Computed values

crystal & symmetry & method & states at the Fermi level [per eV per atom] \\
\hline
Ba2Cr7O14 & R-3m & r2SCAN+U & 0.13 \\